Computed values

hydroxylated (101) face of α-cristobalite SiO2 with 4.9 OH nm⁻² present as single silanols, gain peak (mostly the O-H stretch of weakly hydrogen-bonded OH bonded to Hf and Si) in the infrared difference spectrum (after less before, reacting groups only, field normal to the surface, 20 cm-1 line width) of the step O-HfBr3* + NH3 → O-HfBr2(NH2)* + HBr (earlier: HfBr4 binds at O-H and loses Br as HBr), 1.6 nm² cell by r2SCAN+rVV10 (remark: such values missed their lab check in r2SCAN+rVV10; the product may have lower forms) => harmonic vibrational wavenumber ν̃ 3660 cm⁻¹
β-Si3N4(0001) with 6.0 NH2 and 6.0 NH per nm², band of the symmetric N-H stretch of weakly hydrogen-bonded NH2 bonded to Si (one mode per cell) at the reacting site before the step N-HfCl(NH2)2* + NH3 → N-Hf(NH2)3* + HCl (earlier: HfCl4 binds at N-H and loses Cl as HCl, then NH3 replaces the grafted group's Cl with NH2, releasing HCl (twice)), 1.5 nm² cell by r2SCAN+rVV10 (remark: such values missed their lab check in r2SCAN+rVV10) => harmonic vibrational wavenumber ν̃ 3495 cm⁻¹, ν̃_harm with H replaced by ²H 2527 cm⁻¹